* K2PRb in No. 225: TASK calculated band gap 3.39 eV
* BiCsInNa in No. 160: PET-OMat-S (machine-learned potential) formation energy -0.26 eV per atom
* Al2GeO6Zn in No. 187: MS2 density of states within about 0.2 eV of the Fermi level 0.073 states/eV per atom
* Co4Ir3Rh in No. 99: optB88-vdW magnetic moment 0.77 μB per atom
* B2Ga2N3P in No. 160: PET-MAD-S 1.6 (machine-learned potential) (remark: doubtful: it includes the strain energy of another functional's geometry) formation energy -0.44 eV per atom
* GeO6Si2Zn in No. 156: MACE-MPA-0 (machine-learned potential) (remark: without LO-TO splitting) highest zone-center phonon 845 cm⁻¹
* CaIrS6Sr2 in No. 14: r2SCAN bulk modulus 57 GPa
* AlFeSn in No. 107: LDA formation energy -0.05 eV per atom